(0001) face of beta-Si3N4 carrying 6.0 NH2 and 6.0 NH groups per square nanometer, etch step (*N)2(*NH)SiF + HF(g) → (*N)2SiF2···*NH2 (HF adding across the Si-N back bond (to *NH); biaxially strained by +4%), 1.62 nm² cell by transition-state theory on HSE06-D3(BJ)//r2SCAN+rVV10 with a ωB97M-V cluster correction (remark: r2SCAN+rVV10 missed its lab check on barriers; a higher saddle may lie on the way) -> log base 10 of the per-second reaction rate constant of the adsorbed species at 25 °C -11.7, log base 10 of the per-second reaction rate constant of the adsorbed species at 250 °C -1.4, log base 10 of the per-second reaction rate constant of the adsorbed species at 600 °C 4.1
SiH3SiH2SiH2* → SiH2SiH2* + SiH3* on HfSi(210) (Si-term., b < c < a) by harmonic transition-state theory on RPBE//rev-vdW-DF2 (remark: an adsorbate has partly split; no saddle was found on the path) -> lg(k_fwd/s⁻¹) at 200 °C 8.6, lg(k_fwd/s⁻¹) at 300 °C 9.5, lg(k_fwd/s⁻¹) at 400 °C 10.1
wurtzite ZnO [P63mc], N on O's site next to S on O's site, charge 0, spin 1/2, about Cs symmetry, nucleus: O with 4 Zn at 1.97 to 1.99 Å, 3.13 Å from the atom with the most spin, mean of 2 alike by r2SCAN on HSE06 geometries -> electric quadrupole interaction constant eQV_zz/h of O-17 -0.22 MHz, Voronoi spin population of the atom 0.031 electrons
Bi_Ta in a-Ta4N5, mean over sites by RPBE on r2SCAN geometries (remark: not checked against measurements; a learned potential made the glass; some hops differ from the host atom's; only 2 sites gave a value; sites were chosen for an easy hop of the host's atom) -> impurity–vacancy binding energy with a neighboring V_Ta (positive values mean attraction) -0.07 eV, Ea(vacancy hop) − Ea(Ta self-hop), from barrier difference minus vacancy binding -0.04 eV
amorphous In-Ga-Zn-O (In:Ga:Zn = 2:3:1), Ga atom (bonded to 4 O; 3.98 Å from the defect) at an O vacancy (charge 0; the missing O was bonded to 1 In and 2 Ga; nearest metals Ga at 1.5 Å, In at 1.9 Å, Ga at 2.4 Å, Ga at 3.3 Å and Ga at 3.7 Å) by DFT (r2SCAN) (remark: not checked against measurements; a learned potential made the glass; with the core hole its sign may differ) -> initial-state Ga 1s core-level binding energy shift relative to the Ga average in the defect-free film -0.36 eV, defect-induced initial-state shift in the Ga 1s binding energy of the same atom -0.04 eV
the reaction HCOOH* → HCOO* + H* on Ir(111) precovered with 1.2 (EtCp) per nm², 1.61 nm² cell by r2SCAN+rVV10//rev-vdW-DF2 (remark: the same calculation in rev-vdW-DF2 missed its lab check on clean surfaces' barriers; any barrier to entering the layer is left out) -> transition-state energy relative to the gas-phase reactant -0.66 eV
OH-capped Si(111) with 2.6 OH per nm² swapped for Cl (one OH on every top Si before exchange), reaction OH(surface) + HCl(g) → Cl(surface) + H2O(g), 1.15 nm² cell by HSE06//r2SCAN+rVV10 (remark: r2SCAN+rVV10 missed its lab check on metals) -> mean reaction energy between zero coverage and this coverage -0.16 eV, average ΔE of reaction over the coverage range from 0.9 per nm² to the present coverage -0.16 eV
Cl on S's site beside Cl on S's site across the layer in free-standing monolayer 2H-WS2 by r2SCAN+rVV10 (remark: not checked against measurements) -> Eb (energy released on pairing) for neutral defects 0.35 eV
corundum (aluminium oxide), nitrogen dopant on an oxygen site adjacent to a silicon dopant on an aluminum site (NO–SiAl), charge +1, spin 1/2, about C1 symmetry, nucleus: Al with 5 O at 1.86 to 1.97 Å and 1 N at 1.93 Å, 1.93 Å from the atom with the most spin by DD-PBE0 on HSE06 geometries (remark: the isotropic part lacks core polarization) -> isotropic hyperfine parameter a for ²⁷Al -21.0 MHz, axial part b of the aluminum-27 hyperfine interaction (A∥ = A_iso + 2b) 1.32 MHz
solid Co(C15H23Si2)(cod) (C15H23Si2 has SMILES C[Si](C)(C)c1cc([Si](C)(C)C)[c-]2ccccc12), molecular crystal, space group P21/c, 4 formula units per primitive cell by r2SCAN+rVV10//rev-vdW-DF2 (remark: the same calculation in rev-vdW-DF2 missed its lab check on differences between like compounds) -> electronic energy change on sublimation (no vibrational terms) 140.8 kJ/mol, subl. enthalpy (298 K, ΔE_static − 2RT approximation) 135.8 kJ/mol
cubic diamond (carbon), substitutional germanium dopant adjacent to a substitutional magnesium dopant (GeC–MgC), charge -1, spin 1/2, about Cs symmetry, nucleus: Ge with 4 C at 1.86 to 2.01 Å and 1 Mg at 2.25 Å, part of the defect, 2.01 Å from the atom with the most spin by PBEsol on HSE06 geometries (remark: the isotropic part lacks core polarization) -> a_iso(⁷³Ge) -11.1 MHz, anisotropic ⁷³Ge hyperfine coupling constant b (A∥ = a + 2b) -1.20 MHz
reaction HOCl + GeH(SiH3)3 → HCl + GeH(SiH3)2(OSiH3) in aqueous solution, undissociated molecules at 1 mol/L in pure water, no explicit solvent by DLPNO-CCSD(T)/CBS//B3LYP-D4 plus ωB97M-V/SMD solvation (remark: checked against only a few measurements) -> free-energy change ΔG from reactants to products at 25 °C -325.1 kJ/mol